First-principles data

| formula | system | theory | remark | valence band maximum below the vacuum level [eV] |
|---|---|---|---|---|
| AlP (aluminum phosphide) | 2D sheet | DFT (PBE) | - | 5.35 |
| InB2N3 | 2D sheet, +3% uniaxial strain in its plane, at right angles to a shortest lattice vector | LAK | - | 5.31 |
| BiCdSbTe4 | 2D sheet, on the lattice of MnBiSbTe4 | DFT (LDA) | - | 4.99 |
| Zn2NBr | 2D sheet | WC | doubtful | 4.36 |